Relaxed structures from a DFT study of these cases:
- a 2-atom Fe cluster on Si(111), with one CH3 on each top Si atom
- a single Fe adatom on Si(111), with one CH3 on each top Si atom
- a 3-atom Fe cluster on Si(111), with one CH3 on each top Si atom
- a 4-atom Fe cluster on Si(111), with one CH3 on each top Si atom
- a 5-atom Fe cluster on Si(111), with one CH3 on each top Si atom
- a 6-atom Fe cluster on Si(111), with one CH3 on each top Si atom

They can include metastable forms and reference structures, such as a clean host or a free molecule. Learned potentials proposed many of the starting structures, and made any amorphous part.

A slab (C9Fe4H36Si54, net moment 5.5 μB), relaxed in PBEsol with the first 27 atoms held:
103
Lattice="11.531 0 0 -5.7655 9.9861 0 0 0 29.4" pbc="T T F"
H 1.919 1.111 2
H 5.762 1.111 2
H 9.606 1.111 2
H -0.003 4.44 2
H 3.841 4.44 2
H 7.684 4.44 2
H -1.925 7.769 2
H 1.919 7.769 2
H 5.762 7.769 2
Si 1.919 1.111 3.496
Si 5.762 1.111 3.496
Si 9.606 1.111 3.496
Si -0.003 4.44 3.496
Si 3.841 4.44 3.496
Si 7.684 4.44 3.496
Si -1.925 7.769 3.496
Si 1.919 7.769 3.496
Si 5.762 7.769 3.496
Si 3.841 0.002 4.28
Si 7.684 0.002 4.28
Si 11.528 0.002 4.28
Si 1.919 3.33 4.28
Si 5.762 3.33 4.28
Si 9.606 3.33 4.28
Si -0.003 6.659 4.28
Si 3.841 6.659 4.28
Si 7.684 6.659 4.28
Si 3.836 0.021 6.648
Si 11.526 0.004 6.618
Si 1.912 3.332 6.638
Si 5.755 3.287 6.63
Si 9.604 3.309 6.62
Si -0.016 6.643 6.627
Si -3.831 6.677 6.593
Si 3.8 6.676 6.624
Si 1.938 9.965 6.643
Si 5.752 5.546 7.234
Si -0.005 2.215 7.421
Si 7.688 2.203 7.416
Si -1.944 5.523 7.387
Si 1.901 5.544 7.449
Si -3.862 8.884 7.399
Si -0.005 8.864 7.396
Si 3.821 2.239 7.48
Si 3.875 8.871 7.472
Si 6.118 5.863 9.472
Si -1.924 5.596 9.718
Si -3.93 8.779 9.734
Si 0.139 8.86 9.736
Si 3.796 2.143 9.849
Si -0.02 2.191 9.771
Si 7.698 2.197 9.76
Si 1.896 5.46 9.82
Si 4.005 8.776 9.856
Fe 3.936 6.474 10.217
Si -1.826 7.851 10.516
Si 1.851 0.989 10.556
Si 9.617 1.048 10.564
Si 5.774 1.082 10.553
Si -0.077 4.415 10.574
Si 7.769 4.36 10.702
Fe -3.796 6.778 10.7
Si 1.974 7.71 10.692
Si 3.817 4.265 10.944
Si 5.705 7.511 11.277
Fe 5.832 5.142 11.527
C -2.302 7.518 12.333
H -3.329 6.944 12.398
C 1.823 0.915 12.459
C 5.702 1.025 12.453
C 9.637 1.223 12.458
C -0.328 4.458 12.465
Fe 4.102 6.136 12.493
C 7.397 4.085 12.592
H -1.415 4.489 12.648
C 1.618 7.862 12.568
H 9.464 2.278 12.721
H 0.529 7.86 12.75
H 1.146 0.107 12.782
H 4.977 0.259 12.774
H 5.379 2.004 12.844
H 1.927 4.155 12.793
C 3.022 4.18 12.76
H 8.85 0.622 12.941
H 2.828 0.698 12.855
H 6.675 0.775 12.902
H 10.613 0.93 12.873
H 1.48 1.859 12.908
H 7.385 3.019 12.865
H 0.119 5.36 12.913
H -1.603 6.862 12.872
H -2.492 8.432 12.916
H 0.066 3.569 12.978
H 6.365 4.459 13.033
H 2.03 8.796 12.982
C 5.112 7.961 13.116
H 3.425 3.235 13.16
H 8.132 4.618 13.217
H 2.052 7.022 13.151
H 4.509 8.879 13.155
H 3.313 4.903 13.604
H 6.059 8.115 13.66
H 4.586 7.224 13.839

A slab (C9Fe4H36Si54, net moment 3 μB), relaxed in rev-vdW-DF2 with the first 27 atoms held:
103
Lattice="11.531 0 0 -5.7655 9.9861 0 0 0 29.4" pbc="T T F"
H 1.919 1.111 2
H 5.762 1.111 2
H 9.606 1.111 2
H -0.003 4.44 2
H 3.841 4.44 2
H 7.684 4.44 2
H -1.925 7.769 2
H 1.919 7.769 2
H 5.762 7.769 2
Si 1.919 1.111 3.496
Si 5.762 1.111 3.496
Si 9.606 1.111 3.496
Si -0.003 4.44 3.496
Si 3.841 4.44 3.496
Si 7.684 4.44 3.496
Si -1.925 7.769 3.496
Si 1.919 7.769 3.496
Si 5.762 7.769 3.496
Si 3.841 0.002 4.28
Si 7.684 0.002 4.28
Si 11.528 0.002 4.28
Si 1.919 3.33 4.28
Si 5.762 3.33 4.28
Si 9.606 3.33 4.28
Si -0.003 6.659 4.28
Si 3.841 6.659 4.28
Si 7.684 6.659 4.28
Si -1.905 3.316 6.645
Si 1.913 3.339 6.647
Si 5.768 3.28 6.628
Si -0.005 6.644 6.644
Si -3.825 6.669 6.611
Si 3.794 6.677 6.618
Si 1.947 9.965 6.647
Si 5.753 9.984 6.639
Si 3.84 0.016 6.662
Si 5.752 5.54 7.214
Si 7.706 2.203 7.426
Si -1.934 5.536 7.441
Si -3.861 8.874 7.428
Si 0.006 8.868 7.42
Si 0.016 2.208 7.468
Si 3.829 2.248 7.471
Si 1.906 5.543 7.491
Si 3.865 8.867 7.509
Si 5.599 5.91 9.466
Si 7.728 2.139 9.772
Si 0.014 2.185 9.84
Si 3.836 2.22 9.84
Si -1.889 5.544 9.807
Si -3.942 8.828 9.792
Si 0.049 8.842 9.77
Si 1.969 5.545 9.876
Si 3.947 8.728 9.904
Fe 7.562 6.654 10.343
Si 1.937 1.029 10.604
Si 9.649 1.012 10.621
Si 5.777 1.089 10.569
Si 0.013 4.417 10.646
Si -1.871 7.79 10.636
Si 7.69 4.309 10.696
Fe 3.851 6.562 10.743
Si 1.9 7.816 10.843
Si 3.823 4.258 11.134
Si 5.788 7.585 11.473
Fe 5.846 5.278 11.575
C 2.162 0.841 12.499
C 5.809 1.203 12.478
C 9.617 1.258 12.518
C -0.238 4.436 12.549
C 7.525 4.246 12.614
C -1.839 7.693 12.552
H 9.228 2.259 12.743
H 1.987 3.315 12.721
C 1.572 8.065 12.724
H 3.118 1.278 12.802
H 5.559 2.236 12.766
C 2.947 3.825 12.84
H -1.293 4.642 12.768
H -3.577 9.764 12.752
H 5.079 0.528 12.945
H 6.802 0.964 12.882
H 10.625 1.2 12.945
Fe 4.199 6.021 12.908
H -1.013 7.055 12.889
H -2.781 7.245 12.91
H 8.989 0.515 13.029
H 7.503 3.223 13.01
H 0.011 3.473 13.014
H 0.368 5.215 13.03
H -1.729 8.679 13.023
H 0.712 8.703 12.959
H 1.373 1.315 13.099
H 6.535 4.695 13.069
H 8.298 4.833 13.128
H 5.854 9.604 13.101
H 1.406 7.084 13.197
H 2.471 8.506 13.183
C 5.838 8.515 13.158
H 3.611 3.195 13.45
H 2.688 4.716 13.468
H 4.934 8.242 13.736
H 6.713 8.172 13.732

A slab (C9Fe5H36Si54, net moment 16 μB), relaxed in r2SCAN+rVV10 with the first 27 atoms held:
104
Lattice="11.531 0 0 -5.7655 9.9861 0 0 0 29.4" pbc="T T F"
H 1.919 1.111 2
H 5.762 1.111 2
H 9.606 1.111 2
H -0.003 4.44 2
H 3.841 4.44 2
H 7.684 4.44 2
H -1.925 7.769 2
H 1.919 7.769 2
H 5.762 7.769 2
Si 1.919 1.111 3.496
Si 5.762 1.111 3.496
Si 9.606 1.111 3.496
Si -0.003 4.44 3.496
Si 3.841 4.44 3.496
Si 7.684 4.44 3.496
Si -1.925 7.769 3.496
Si 1.919 7.769 3.496
Si 5.762 7.769 3.496
Si 3.841 0.002 4.28
Si 7.684 0.002 4.28
Si 11.528 0.002 4.28
Si 1.919 3.33 4.28
Si 5.762 3.33 4.28
Si 9.606 3.33 4.28
Si -0.003 6.659 4.28
Si 3.841 6.659 4.28
Si 7.684 6.659 4.28
Si 3.838 0.003 6.633
Si 7.679 0.002 6.632
Si 11.527 0.001 6.632
Si 1.921 3.333 6.63
Si 5.756 3.335 6.631
Si 9.604 3.334 6.632
Si -0.006 6.66 6.633
Si 3.838 6.655 6.63
Si 7.681 6.661 6.633
Si -0.003 2.225 7.413
Si 3.837 2.222 7.428
Si 7.677 2.226 7.414
Si -1.93 5.553 7.426
Si 1.914 5.551 7.425
Si 5.759 5.553 7.428
Si -3.851 8.881 7.427
Si -0.009 8.88 7.426
Si 3.834 8.875 7.412
Si 0.012 2.236 9.763
Si 3.837 2.226 9.781
Si 7.662 2.237 9.763
Si -1.93 5.557 9.779
Si 1.917 5.552 9.778
Si 5.758 5.554 9.782
Si -3.851 8.883 9.78
Si -0.01 8.882 9.778
Si 3.834 8.859 9.761
Si 9.599 1.115 10.474
Si 1.916 1.115 10.582
Si 5.755 1.113 10.58
Si -0.011 4.45 10.575
Si 3.835 4.445 10.581
Si 7.68 4.45 10.582
Si -1.933 7.775 10.58
Si 1.906 7.771 10.577
Si 5.758 7.775 10.581
C 9.589 1.099 12.393
C 1.917 1.12 12.486
C 5.764 1.115 12.484
C -0.019 4.429 12.481
C 3.826 4.443 12.485
C 7.662 4.454 12.486
C -1.941 7.771 12.485
C 1.895 7.754 12.482
C 5.735 7.787 12.486
H 10.229 0.269 12.735
H 8.548 0.948 12.726
H 9.988 2.07 12.741
H 2.526 0.301 12.876
H 6.364 0.295 12.884
H 0.914 1.009 12.902
H 4.752 1.005 12.88
H 6.175 2.045 12.881
H 2.329 2.053 12.873
H 0.581 3.603 12.869
H 4.435 3.628 12.879
H 8.272 3.654 12.912
H -1.032 4.315 12.875
H 2.813 4.321 12.87
H 6.648 4.328 12.867
H 0.389 5.357 12.885
H 4.224 5.38 12.879
H 8.049 5.398 12.875
H -1.353 6.94 12.877
H 2.5 6.933 12.87
H 6.329 6.965 12.889
H 0.878 7.63 12.859
H -2.957 7.674 12.871
H 4.72 7.684 12.873
H -1.519 8.697 12.88
H 2.289 8.681 12.906
H 6.148 8.717 12.884
Fe 9.561 1.18 14.588
Fe -0.855 2.739 15.939
Fe 2.593 9.799 16.063
Fe 8.522 2.084 16.437
Fe 10.484 0.535 16.59

A slab (C9Fe5H36Si54, net moment 16 μB), relaxed in r2SCAN+rVV10 with the first 27 atoms held:
104
Lattice="11.531 0 0 -5.7655 9.9861 0 0 0 29.4" pbc="T T F"
H 1.919 1.111 2
H 5.762 1.111 2
H 9.606 1.111 2
H -0.003 4.44 2
H 3.841 4.44 2
H 7.684 4.44 2
H -1.925 7.769 2
H 1.919 7.769 2
H 5.762 7.769 2
Si 1.919 1.111 3.496
Si 5.762 1.111 3.496
Si 9.606 1.111 3.496
Si -0.003 4.44 3.496
Si 3.841 4.44 3.496
Si 7.684 4.44 3.496
Si -1.925 7.769 3.496
Si 1.919 7.769 3.496
Si 5.762 7.769 3.496
Si 3.841 0.002 4.28
Si 7.684 0.002 4.28
Si 11.528 0.002 4.28
Si 1.919 3.33 4.28
Si 5.762 3.33 4.28
Si 9.606 3.33 4.28
Si -0.003 6.659 4.28
Si 3.841 6.659 4.28
Si 7.684 6.659 4.28
Si 7.681 0.003 6.633
Si 11.525 0.003 6.633
Si 1.913 3.331 6.632
Si 5.761 3.33 6.632
Si 9.604 3.331 6.633
Si -3.844 6.662 6.63
Si -0.01 6.663 6.63
Si 3.839 6.663 6.632
Si -1.929 9.984 6.63
Si -0.009 2.222 7.427
Si 3.835 2.218 7.413
Si 7.681 2.223 7.426
Si -1.928 5.551 7.428
Si 1.911 5.555 7.412
Si 5.763 5.554 7.413
Si -3.853 8.88 7.427
Si -0.008 8.882 7.426
Si 3.836 8.882 7.426
Si -0.008 2.225 9.779
Si 3.834 2.203 9.762
Si 7.681 2.226 9.779
Si -1.928 5.554 9.781
Si 1.896 5.566 9.761
Si 5.778 5.565 9.762
Si -3.851 8.881 9.781
Si -0.01 8.882 9.779
Si 3.837 8.885 9.779
Si 3.835 4.445 10.473
Si 1.907 1.114 10.582
Si 5.759 1.116 10.576
Si 9.599 1.117 10.58
Si -0.01 4.442 10.58
Si 7.681 4.442 10.581
Si -1.932 7.773 10.58
Si 1.913 7.779 10.577
Si 5.753 7.777 10.581
C 3.821 4.45 12.391
C 1.902 1.1 12.485
C 5.737 1.124 12.481
C 9.591 1.114 12.484
C 0.001 4.443 12.485
C 7.682 4.443 12.485
C -1.938 7.769 12.484
C 1.892 7.785 12.482
C 5.741 7.755 12.484
H 4.462 3.62 12.74
H 2.779 4.312 12.726
H 4.21 5.425 12.731
H 2.504 0.276 12.872
H 6.337 0.305 12.883
H 10.187 0.289 12.878
H 0.887 0.978 12.868
H 4.721 1.014 12.866
H 8.575 1.008 12.87
H 2.302 2.023 12.911
H 10.002 2.045 12.88
H 6.142 2.057 12.88
H 0.59 3.614 12.883
H 8.301 3.632 12.872
H -1.012 4.347 12.881
H 6.68 4.315 12.901
H 0.425 5.368 12.882
H 8.08 5.381 12.876
H 6.34 6.932 12.878
H -1.327 6.955 12.877
H 2.493 6.975 12.904
H -2.951 7.644 12.871
H 4.728 7.642 12.879
H 0.874 7.67 12.86
H -1.543 8.707 12.88
H 2.29 8.725 12.87
H 6.148 8.684 12.889
Fe 3.835 4.433 14.587
Fe 4.807 2.84 16.003
Fe 2.84 6.014 16.005
Fe 2.755 3.765 16.507
Fe 4.884 5.085 16.528

A slab (C9Fe5H36Si54, net moment 12 μB), relaxed in r2SCAN+rVV10 with the first 27 atoms held:
104
Lattice="11.531 0 0 -5.7655 9.9861 0 0 0 29.4" pbc="T T F"
H 1.919 1.111 2
H 5.762 1.111 2
H 9.606 1.111 2
H -0.003 4.44 2
H 3.841 4.44 2
H 7.684 4.44 2
H -1.925 7.769 2
H 1.919 7.769 2
H 5.762 7.769 2
Si 1.919 1.111 3.496
Si 5.762 1.111 3.496
Si 9.606 1.111 3.496
Si -0.003 4.44 3.496
Si 3.841 4.44 3.496
Si 7.684 4.44 3.496
Si -1.925 7.769 3.496
Si 1.919 7.769 3.496
Si 5.762 7.769 3.496
Si 3.841 0.002 4.28
Si 7.684 0.002 4.28
Si 11.528 0.002 4.28
Si 1.919 3.33 4.28
Si 5.762 3.33 4.28
Si 9.606 3.33 4.28
Si -0.003 6.659 4.28
Si 3.841 6.659 4.28
Si 7.684 6.659 4.28
Si 0.011 0.015 6.626
Si 7.664 0.005 6.632
Si 1.931 3.32 6.64
Si 5.781 3.32 6.637
Si 9.589 3.34 6.63
Si 3.839 6.623 6.606
Si -3.849 6.671 6.625
Si -0.01 6.663 6.631
Si -1.902 9.968 6.634
Si 3.845 8.85 7.296
Si -0.018 2.24 7.416
Si 3.862 2.195 7.421
Si 1.912 5.547 7.403
Si -1.937 5.561 7.413
Si 5.768 5.553 7.399
Si -3.839 8.888 7.426
Si 7.695 2.217 7.462
Si 0.002 8.859 7.48
Si 3.627 9.039 9.587
Si 5.755 5.545 9.739
Si 1.933 5.551 9.745
Si 7.695 2.146 9.83
Si 3.921 2.165 9.772
Si -0.031 2.261 9.775
Si -1.968 5.578 9.76
Si -3.844 8.908 9.789
Si 0.035 8.901 9.868
Fe 5.63 9.982 10.222
Si 3.853 4.403 10.514
Si -0.039 4.495 10.541
Si 1.954 1.182 10.614
Si 7.665 4.41 10.569
Si -1.93 7.794 10.624
Si 5.616 7.722 10.661
Fe 1.882 9.936 10.718
Si 5.748 1.147 10.939
Si 1.931 7.628 10.892
Si 9.586 1.155 11.08
Fe 3.796 8.764 11.917
C 4.019 4.395 12.407
C -0.124 4.747 12.418
C 1.809 1.154 12.518
C 7.55 4.553 12.473
C -1.977 7.8 12.526
H -0.05 5.814 12.601
C 5.791 7.715 12.589
H 4.919 3.847 12.676
H 6.822 5.312 12.743
C 2.055 6.928 12.703
H 0.877 0.656 12.801
C 5.226 1.333 12.776
C 9.837 2.073 12.776
H 9.316 3.021 12.806
H -1.076 4.428 12.822
H 4.122 5.402 12.802
H 1.966 5.852 12.801
H 6.778 8.103 12.847
Fe 8.122 0.449 12.941
H -0.63 2.245 12.934
H 1.789 2.164 12.936
H 7.225 3.613 12.922
H 3.172 3.919 12.906
H 8.494 4.839 12.934
H -2.582 6.986 12.925
H -0.969 7.712 12.938
H -2.392 8.74 12.89
H 2.627 0.613 12.989
H 4.278 1.835 12.955
H 0.665 4.239 12.979
H 5.658 6.739 13.053
H 3.066 7.127 13.146
H 5.183 0.329 13.204
H 5.113 8.405 13.2
H 5.993 1.883 13.338
H 1.297 7.418 13.334
H 9.561 1.502 13.699
Fe 2.786 8.744 14.314

A slab (C9Fe5H36Si54, net moment 14 μB), relaxed in r2SCAN+rVV10 with the first 27 atoms held:
104
Lattice="11.531 0 0 -5.7655 9.9861 0 0 0 29.4" pbc="T T F"
H 1.919 1.111 2
H 5.762 1.111 2
H 9.606 1.111 2
H -0.003 4.44 2
H 3.841 4.44 2
H 7.684 4.44 2
H -1.925 7.769 2
H 1.919 7.769 2
H 5.762 7.769 2
Si 1.919 1.111 3.496
Si 5.762 1.111 3.496
Si 9.606 1.111 3.496
Si -0.003 4.44 3.496
Si 3.841 4.44 3.496
Si 7.684 4.44 3.496
Si -1.925 7.769 3.496
Si 1.919 7.769 3.496
Si 5.762 7.769 3.496
Si 3.841 0.002 4.28
Si 7.684 0.002 4.28
Si 11.528 0.002 4.28
Si 1.919 3.33 4.28
Si 5.762 3.33 4.28
Si 9.606 3.33 4.28
Si -0.003 6.659 4.28
Si 3.841 6.659 4.28
Si 7.684 6.659 4.28
Si 7.691 0.003 6.635
Si 11.518 0.005 6.63
Si -1.921 3.335 6.631
Si 1.919 3.333 6.626
Si 5.768 3.304 6.618
Si -3.823 6.67 6.618
Si 0.009 6.654 6.637
Si 3.825 6.67 6.62
Si -1.921 9.978 6.633
Si 5.771 5.546 7.302
Si 0.001 2.224 7.415
Si 3.837 2.216 7.401
Si 7.696 2.221 7.426
Si 1.929 5.543 7.44
Si -1.917 5.552 7.426
Si -3.858 8.883 7.411
Si 0.009 8.873 7.426
Si 3.84 8.877 7.44
Si 5.703 5.585 9.596
Si 3.833 2.193 9.743
Si -0.01 2.23 9.762
Si 7.683 2.215 9.779
Si 1.937 5.544 9.797
Si -1.928 5.568 9.78
Si -3.841 8.903 9.759
Si -0.023 8.897 9.784
Si 3.839 8.862 9.796
Si 7.666 4.452 10.536
Si 1.905 1.126 10.569
Si 5.757 1.126 10.568
Si 9.617 1.097 10.573
Si 0.002 4.451 10.57
Si -1.943 7.785 10.575
Si 3.915 4.325 10.679
Si 5.876 7.758 10.698
Si 1.788 7.827 10.806
Fe 3.751 6.714 10.865
Fe 5.83 5.545 11.842
C 1.934 1.109 12.468
C 9.683 1.077 12.464
C 5.783 1.194 12.463
C 0 4.443 12.463
C 7.693 4.439 12.492
C -1.998 7.819 12.469
H 10.703 0.893 12.806
H 2.959 1.061 12.84
H 6.807 1.098 12.825
H 5.381 2.152 12.807
H 7.574 3.416 12.847
H 0.981 4.143 12.836
H 8.665 4.82 12.806
Fe 3.691 5.256 12.837
H -2.823 7.207 12.842
H -2.164 8.836 12.825
H 1.387 0.246 12.857
H 9.057 0.272 12.854
H 5.204 0.388 12.913
H 1.475 2.012 12.874
H 9.347 2.021 12.898
H -0.74 3.748 12.864
H -0.206 5.44 12.857
H -1.061 7.46 12.898
Fe 4.927 7.528 12.905
Fe 2.525 7.29 12.97
H 6.983 5.032 13.163
H 1.826 9.613 14.121
C 1.81 8.548 14.338
H 0.772 8.241 14.514
H 2.535 4.437 14.634
C 2.643 5.537 14.555
H 1.631 5.922 14.716
C 5.453 8.297 14.665
H 6.544 8.398 14.707
H 5.003 9.281 14.829
H 2.403 8.349 15.237
H 3.259 5.863 15.397
H 5.14 7.638 15.48

A slab (C9Fe5H36Si54, net moment 8.5 μB), relaxed in r2SCAN+rVV10 with the first 27 atoms held:
104
Lattice="11.531 0 0 -5.7655 9.9861 0 0 0 29.4" pbc="T T F"
H 1.919 1.111 2
H 5.762 1.111 2
H 9.606 1.111 2
H -0.003 4.44 2
H 3.841 4.44 2
H 7.684 4.44 2
H -1.925 7.769 2
H 1.919 7.769 2
H 5.762 7.769 2
Si 1.919 1.111 3.496
Si 5.762 1.111 3.496
Si 9.606 1.111 3.496
Si -0.003 4.44 3.496
Si 3.841 4.44 3.496
Si 7.684 4.44 3.496
Si -1.925 7.769 3.496
Si 1.919 7.769 3.496
Si 5.762 7.769 3.496
Si 3.841 0.002 4.28
Si 7.684 0.002 4.28
Si 11.528 0.002 4.28
Si 1.919 3.33 4.28
Si 5.762 3.33 4.28
Si 9.606 3.33 4.28
Si -0.003 6.659 4.28
Si 3.841 6.659 4.28
Si 7.684 6.659 4.28
Si 0.066 0.007 6.623
Si 7.684 0.028 6.619
Si 3.761 0.054 6.61
Si -1.9 3.298 6.631
Si 2.058 3.29 6.594
Si 5.74 3.341 6.649
Si 3.764 6.637 6.647
Si 7.671 6.608 6.64
Si -0.121 6.76 6.586
Si 1.756 5.592 7.334
Si -0.081 8.986 7.342
Si 0.036 2.211 7.432
Si 7.687 2.236 7.447
Si -1.925 5.511 7.412
Si -3.835 8.819 7.44
Si 3.917 8.926 7.408
Si 3.954 2.143 7.607
Si 5.793 5.575 7.605
Fe 3.739 4.476 7.68
Fe 1.891 7.825 8.066
Fe 1.262 3.836 8.697
Fe 4.286 6.85 8.95
Fe 0.599 6.196 9.389
Si 0.158 8.665 9.645
Si 2.777 5.229 9.735
Si 3.929 8.979 9.709
Si 0.17 2.059 9.818
Si 7.772 2.146 9.798
Si -1.823 5.422 9.759
Si -3.756 8.688 9.781
Si 4.041 1.856 9.964
Si 5.796 5.29 9.976
Si 2.295 7.409 10.45
Si -1.773 7.627 10.513
Si 5.832 7.616 10.527
Si 6.018 0.796 10.638
Si 9.719 1.119 10.609
Si 7.82 4.352 10.631
Si 2.035 0.864 10.658
Si 0.107 4.341 10.652
Si 4.177 3.928 11.031
C 2.233 7.61 12.342
C -1.732 7.633 12.415
C 5.752 7.691 12.431
C 6.062 0.787 12.538
C 9.75 1.085 12.508
C 0.284 4.292 12.535
C 7.911 4.344 12.533
C 2.006 0.871 12.563
H 1.473 8.344 12.612
H 1.344 4.211 12.791
H 1.952 6.655 12.792
H -2.39 6.857 12.81
H 5.138 6.88 12.827
H -0.722 7.441 12.782
H 6.763 7.569 12.827
H 3.184 7.932 12.764
H -2.067 8.59 12.814
H 5.358 8.636 12.806
H 5.404 0.016 12.941
H 9.161 0.253 12.894
H 7.066 0.61 12.922
H 10.773 0.972 12.869
H 1.634 1.825 12.941
H 5.722 1.751 12.921
H 9.345 2.011 12.919
H 7.381 3.482 12.941
C 4.164 3.977 12.932
H 8.947 4.297 12.875
H 7.456 5.247 12.945
H 1.377 0.075 12.962
H 3.017 0.732 12.953
H -0.242 3.448 12.984
H -0.098 5.215 12.975
H 5.168 3.876 13.346
H 3.767 4.94 13.262
H 3.538 3.188 13.353

A slab (C9Fe5H36Si54, net moment 10 μB), relaxed in r2SCAN+rVV10 with the first 27 atoms held:
104
Lattice="11.531 0 0 -5.7655 9.9861 0 0 0 29.4" pbc="T T F"
H 1.919 1.111 2
H 5.762 1.111 2
H 9.606 1.111 2
H -0.003 4.44 2
H 3.841 4.44 2
H 7.684 4.44 2
H -1.925 7.769 2
H 1.919 7.769 2
H 5.762 7.769 2
Si 1.919 1.111 3.496
Si 5.762 1.111 3.496
Si 9.606 1.111 3.496
Si -0.003 4.44 3.496
Si 3.841 4.44 3.496
Si 7.684 4.44 3.496
Si -1.925 7.769 3.496
Si 1.919 7.769 3.496
Si 5.762 7.769 3.496
Si 3.841 0.002 4.28
Si 7.684 0.002 4.28
Si 11.528 0.002 4.28
Si 1.919 3.33 4.28
Si 5.762 3.33 4.28
Si 9.606 3.33 4.28
Si -0.003 6.659 4.28
Si 3.841 6.659 4.28
Si 7.684 6.659 4.28
Si 3.869 0.053 6.607
Si 1.886 3.229 6.609
Si 5.791 3.244 6.609
Si 3.772 6.505 6.608
Si -0.072 6.673 6.615
Si 7.651 6.674 6.628
Si 5.648 9.837 6.614
Si 1.996 9.927 6.644
Si -1.929 3.367 6.65
Si 3.841 2.248 7.445
Si 1.793 5.403 7.367
Si 5.731 5.431 7.357
Si -3.791 8.984 7.396
Si -0.009 8.95 7.422
Si 7.698 2.25 7.526
Si -1.971 5.593 7.459
Si -0.027 2.327 7.587
Si 3.823 8.66 7.652
Fe 9.633 0.91 7.814
Fe 1.831 7.603 7.902
Fe 5.9 7.687 8.018
Fe 0.182 0.23 8.907
Fe 3.791 7.266 9.525
Si 1.874 5.762 9.698
Si 5.743 5.802 9.669
Si -3.727 9.047 9.748
Si 3.827 2.456 9.78
Si -1.942 5.752 9.805
Si 0.048 9.098 9.778
Si 7.636 2.537 9.88
Si -0.023 2.564 9.943
Si 3.829 9.521 9.925
Si 3.819 4.73 10.498
Si 5.715 8.171 10.518
Si 1.909 1.342 10.567
Si 5.741 1.342 10.591
Si 7.612 4.769 10.621
Si -1.846 7.965 10.582
Si 1.963 8.048 10.637
Si 0.01 4.779 10.692
Si 9.54 1.609 10.911
C 3.819 4.698 12.401
C 5.871 8.05 12.417
C 1.896 1.251 12.47
C 5.725 1.308 12.496
C 7.598 4.756 12.523
C -1.902 7.965 12.484
C 1.852 8.008 12.541
C 0.011 4.793 12.594
H 6.324 7.105 12.721
H 0.881 1.125 12.847
C 9.553 1.624 12.814
H 4.417 3.867 12.78
H 2.803 4.578 12.783
H 4.225 5.629 12.802
H -2.925 7.846 12.841
H -5.063 8.864 12.83
H 2.508 0.433 12.853
H 6.378 0.522 12.878
H 4.72 1.135 12.884
H 2.291 2.187 12.872
H 6.078 2.261 12.895
H 8.204 3.93 12.899
H 6.585 4.632 12.908
H 8.005 5.682 12.93
H -1.303 7.15 12.891
H 2.376 7.136 12.937
H 0.827 8.006 12.912
H 4.869 8.095 12.85
H -1.51 8.902 12.883
H 2.353 8.9 12.929
H 0.574 3.941 12.981
H -1.009 4.726 12.978
H 0.463 5.705 12.985
H 10.162 0.79 13.172
H 8.541 1.49 13.204
H 9.966 2.545 13.225

A slab (C9Fe5H36Si54, net moment 10 μB), relaxed in r2SCAN+rVV10 with the first 27 atoms held:
104
Lattice="11.531 0 0 -5.7655 9.9861 0 0 0 29.4" pbc="T T F"
H 1.919 1.111 2
H 5.762 1.111 2
H 9.606 1.111 2
H -0.003 4.44 2
H 3.841 4.44 2
H 7.684 4.44 2
H -1.925 7.769 2
H 1.919 7.769 2
H 5.762 7.769 2
Si 1.919 1.111 3.496
Si 5.762 1.111 3.496
Si 9.606 1.111 3.496
Si -0.003 4.44 3.496
Si 3.841 4.44 3.496
Si 7.684 4.44 3.496
Si -1.925 7.769 3.496
Si 1.919 7.769 3.496
Si 5.762 7.769 3.496
Si 3.841 0.002 4.28
Si 7.684 0.002 4.28
Si 11.528 0.002 4.28
Si 1.919 3.33 4.28
Si 5.762 3.33 4.28
Si 9.606 3.33 4.28
Si -0.003 6.659 4.28
Si 3.841 6.659 4.28
Si 7.684 6.659 4.28
Si 3.873 0.052 6.608
Si 1.883 3.228 6.608
Si 5.791 3.241 6.61
Si 3.768 6.503 6.606
Si -0.073 6.673 6.615
Si 7.646 6.675 6.628
Si 5.654 9.835 6.616
Si 2.003 9.925 6.645
Si -1.932 3.369 6.651
Si 3.839 2.248 7.446
Si 1.788 5.399 7.37
Si 5.724 5.429 7.353
Si -3.788 8.992 7.4
Si -0.003 8.95 7.426
Si 7.698 2.249 7.53
Si -1.975 5.597 7.457
Si -0.031 2.327 7.586
Si 3.833 8.654 7.657
Fe 9.634 0.905 7.813
Fe 1.839 7.599 7.897
Fe 5.913 7.683 7.999
Fe 0.182 0.233 8.911
Fe 3.767 7.26 9.532
Si 1.861 5.766 9.701
Si 5.735 5.817 9.661
Si -3.723 9.065 9.75
Si 3.821 2.469 9.78
Si -1.954 5.76 9.802
Si 0.045 9.106 9.784
Si 7.628 2.543 9.885
Si -0.035 2.57 9.94
Si 3.828 9.526 9.927
Si 3.805 4.744 10.5
Si 5.716 8.168 10.503
Si 1.901 1.357 10.571
Si 5.73 1.35 10.594
Si 7.6 4.777 10.619
Si -1.85 7.97 10.585
Si -0.003 4.785 10.692
Si 1.965 8.072 10.654
Si 9.532 1.615 10.915
C 3.814 4.704 12.402
C 5.86 8.046 12.408
C 1.877 1.256 12.472
C 5.699 1.316 12.499
C 7.593 4.777 12.523
C -1.897 7.966 12.487
C 0.002 4.783 12.591
C 1.857 8.024 12.556
H 1.215 0.462 12.819
C 9.534 1.626 12.819
H 3.214 3.872 12.776
H 4.829 4.583 12.785
H 3.409 5.633 12.808
H 5.354 7.143 12.754
H 6.887 8.039 12.776
H 5.341 8.902 12.848
H 5.082 0.499 12.876
H 2.876 1.067 12.868
H 6.705 1.191 12.902
H 1.522 2.2 12.892
H 5.292 2.251 12.889
H 7.009 3.942 12.915
H 8.612 4.684 12.903
H 7.171 5.703 12.916
H -2.496 7.136 12.865
H 1.364 7.119 12.915
H -0.89 7.876 12.897
H -2.332 8.892 12.865
H 1.308 8.886 12.94
H -0.625 3.972 12.965
H 1.013 4.632 12.973
H -0.381 5.719 12.998
H 2.868 8.042 12.968
H 8.934 0.788 13.182
H 10.551 1.496 13.195
H 9.125 2.545 13.239
